Calculated properties

r²SCAN+rVV10 predicts that Ba2SbBSe5 (P21/m) has a net moment of 0.00 μB/atom.